First-principles data

compound & symmetry & functional & result \\
\hline
monoclinic BaSrBi$_4$ & Pm, #6 & r2SCAN+rVV10 & Sr NQCC (absolute value) 11.3 MHz; highest nuclear quadrupole resonance frequency of strontium 1.87 MHz \\
tetragonal MgTiNi$_2$ & P4/mmm, #123 & r²SCAN & Ti NQCC (absolute value) 7.91 MHz; highest nuclear quadrupole resonance frequency of titanium 1.70 MHz; principal EFG component V$_{zz}$ at the Ni site -3.15 ×10²¹ V/m²; quadrupole asymmetry parameter for nickel 0.00; Ni NQCC (absolute value) 12.4 MHz; highest nuclear quadrupole resonance frequency of nickel 6.18 MHz \\
tetragonal ScMg$_2$CBi & P4/mmm, #123 & r²SCAN & Bi NQCC (absolute value) 71.9 MHz; highest nuclear quadrupole resonance frequency of bismuth 12.0 MHz \\
RbLiHfSe3 & P21/m & r2SCAN+rVV10 & Li NQCC (absolute value) 0.025 MHz; highest nuclear quadrupole resonance frequency of lithium 0.012 MHz; principal EFG component V$_{zz}$ at the Hf site -9.17 ×10²¹ V/m²; quadrupole asymmetry parameter for hafnium 0.31; Hf NQCC (absolute value) 747 MHz; highest nuclear quadrupole resonance frequency of hafnium 159 MHz \\